{"compound": "Ge2Ru3SiZr3", "space_group": "P-62m, #189", "method": "GGA-PBEsol", "cell volume per atom [A^3/atom]": 15.9}
{"compound": "OsRu8As6", "space_group": "R-3", "method": "GGA-PBEsol", "cell volume per atom [A^3/atom]": 15.0}
{"compound": "Al3LaS6", "space_group": "R3, #146", "method": "OFR2", "cell volume per atom [A^3/atom]": 19.2}
{"compound": "ordered Na0.5Li0.5In0.5Ga0.5S2", "space_group": "I-4, #82", "method": "SevenNet-0 (machine-learned potential)", "cell volume per atom [A^3/atom]": 24.1}
{"compound": "Cr3Ti2W", "space_group": "P4/mmm, #123", "method": "BEEF-vdW", "remark": "doubtful", "cell volume per atom [A^3/atom]": 14.0}
{"compound": "As2FeHf6", "space_group": "P-62m, #189", "method": "r²SCAN", "cell volume per atom [A^3/atom]": 18.6}
{"compound": "In2SeS", "space_group": "Pmn21", "method": "HSE06+D3", "cell volume per atom [A^3/atom]": 28.6}
{"compound": "Ag3SbSe3Te", "space_group": "R3m, #160", "method": "r²SCAN", "cell volume per atom [A^3/atom]": 36.3}
{"compound": "S4ScY4", "space_group": "I4/m, #87", "method": "r²SCAN+SOC", "cell volume per atom [A^3/atom]": 22.1}
{"compound": "TaNi6Al", "space_group": "P4/mmm", "method": "r²SCAN", "cell volume per atom [A^3/atom]": 11.5}
{"compound": "Co2FeSe4", "space_group": "C2/m, #12", "method": "PET-OMat-S (machine-learned potential)", "cell volume per atom [A^3/atom]": 16.9}
{"compound": "GaSeZr3", "space_group": "Cmcm, #63", "method": "r²SCAN", "cell volume per atom [A^3/atom]": 21.2}